Simulation summary

We ran WC on AgMo₃ [No. 223] and found that its calculated band gap is 0.00 eV. We ran HISS on C₆FI₂N₃O₆ [No. 5] (external pressure of 0.5 GPa) (remark: doubtful) and found that its mean electron effective mass is 7.04 electron masses. We ran rev-vdW-DF2 on PtS₃SeV [No. 156] (spins antiparallel between neighbouring (101̄0) planes) and found that its net magnetic moment is 0.00 μB per atom. When Na₂P₂Th [No. 164] is calculated with MACE-MPA-0 (machine-learned potential), the shear modulus (Hill average) is 26.78 GPa, the Young's modulus (Hill average) is 67.21 GPa, the elastic constant C11 is 91.31 GPa, the elastic constant C12 is 33.80 GPa, the elastic constant C13 is 30.35 GPa and the elastic constant C33 is 54.35 GPa. We ran GGA-PBEsol on ScAlO3 [R-3c] and found that its calculated band gap is 3.96 eV. When PSbSiZn [No. 9] is calculated with GGA-PBEsol, the hole mass (harmonic mean over directions) is 0.177 m_e, the shear modulus (Hill average) is 41.67 GPa, the Young's modulus (Hill average) is 104.8 GPa, the Poisson's ratio (Hill average) is 0.258 and the longitudinal speed of sound in a polycrystal is 5.302 km/s. When ordered Ga₀.₅Al₀.₅BAs₂ [No. 44] is calculated with HSE06, the volume is 18.2 Å³ per atom. We ran HSEsol on ordered PbSe₀.₈Te₀.₂ [No. 139] and found that its calculated band gap is 0.58 eV. Measurements on unstrained Sb2Te3 (tetradymite, R-3m) find a band gap of 0.3 eV (298 K). When antimony telluride (Sb₂Te₃) [No. 166] ((101̄0) plane strained biaxially by -1.5%) is calculated with rev-vdW-DF2, the calculated band gap is 0.00 eV. We ran HSE06 on PtCu2Al3 [P4/mmm] and found that its calculated band gap is 0.00 eV. We ran MACE-MPA-0 (machine-learned potential) on Al₆Ga₂Rh [No. 189] and found that its formation energy is -0.26 eV per atom. We ran r²SCAN+D3(BJ) on CH₇F₅N₆O₂S [No. 2] (external pressure of 3 GPa) (remark: doubtful) and found that its mean electron effective mass is 6.50 electron masses. We ran GGA-PBEsol on Ge₂Ni₄Si₂Zr₃ [No. 71] ((010) plane strained biaxially by +1%) and found that its density of states within about 0.4 eV of the Fermi level is 0.416 states/eV per atom, its energy relative to the unstrained cell is 3.128 meV/atom and its mean in-plane stress, positive in tension is 3.314 GPa. We ran PET-OMat-S (machine-learned potential) on InCu2Sn4 [R-3m] and found that its bulk modulus is 53 GPa. We ran GGA-PBEsol on ordered Rb₁.₅K₀.₅CdPb [No. 6] and found that its lowest optical phonon at the zone centre (negative if imaginary) is 34.94 cm⁻¹. When ordered InSe₀.₅S₀.₅ [No. 11] is calculated with r²SCAN+D3(BJ), the formation energy is -0.70 eV per atom. We ran GGA-PBEsol on Cl₆InNa₃ [No. 146] (external pressure of 3 GPa) and found that its volume is 22.5 Å³ per atom. When CaBi2HfO6 [R3] is calculated with WC (remark: doubtful: it includes the strain energy of another functional's geometry), the formation energy is -2.32 eV per atom. We ran r²SCAN on KRbSeZn [No. 216] (in the RbKZnTe lattice) and found that its shear modulus (Hill average) is 5.17 GPa, its Young's modulus (Hill average) is 13.05 GPa, its elastic constant C11 is 18.28 GPa, its elastic constant C12 is 4.59 GPa and its elastic constant C44 is 4.28 GPa. We ran r²SCAN on Cs2Rb2TeSe [P21/m] and found that its formation energy is -1.24 eV per atom. We ran rVV10 on C₄H₆N₄O₃Se₂ [No. 2] (external pressure of 1 GPa) and found that its calculated smallest direct gap is 2.857 eV. In the lab, PdSc (CsCl type, Pm-3m) shows a band gap of 0 eV (a metal, no gap). We ran OFR2 on PdSc [No. 65] and found that its calculated band gap is 0.00 eV. We ran HSE06 on ordered CuBSTe₀.₅Se₀.₅ [No. 5] and found that its calculated smallest direct gap is 2.185 eV. When BaO₄Ru [No. 141] (in the CaRuO₄ lattice) is calculated with HSE06, the calculated band gap is 2.28 eV. When TiRuNi2Ge2 [P4mm] is calculated with GGA-PBEsol, the volume is 13.2 Å³ per atom. We ran LDA on O₆Ta₂Ti [No. 8] (remark: doubtful: it includes the strain energy of another functional's geometry) and found that its formation energy is -3.33 eV per atom. We ran GGA-PBEsol on BaSr₄Y₄ [No. 139] and found that its density of states within about 0.2 eV of the Fermi level is 1.824 states/eV per atom. When In3GaP2As2 [Cmm2] is calculated with HSE06, the energy relative to the Amm2 order is -7.003 meV/atom. When Heusler Co₂FeIn [No. 225] is calculated with HISS, the calculated band gap is 0.00 eV. When Li2CdSiS2Se2 [C2] is calculated with r²SCAN, the mean electron effective mass is 0.24 electron masses. We ran r²SCAN+D3(BJ) on ReS₈W₃ [No. 187] ((0001) plane strained biaxially by +1.5%) and found that its volume is 18.4 Å³ per atom. When ordered Cd₀.₂Mg₀.₈S₀.₄Se₀.₆ [No. 119] is calculated with PET-OMat-S (machine-learned potential), the volume is 25.9 Å³ per atom.